Calculated properties

Task: estimate the r²SCAN+rVV10 result for a cluster of 3 cobalt atoms on β-phase Si3N4(0001) carrying 6.0 Si-H bonds and 6.0 NH groups per nm² (putative global minimum, including any reaction with the surface) (remark: it reacts with the surface, and a lower structure may well be missing).
Answer: shortest Co-Co bond length in the cluster 2.30 Å, min. distance to a surface hydrogen atom 1.57 Å, Σq_Bader over the cluster atoms 0.96 e, sum of the Hirshfeld spin moments of the cluster atoms 3.3 Bohr magnetons and adhesion energy relative to the free cluster frozen in its supported geometry (positive = bound) 4.45 eV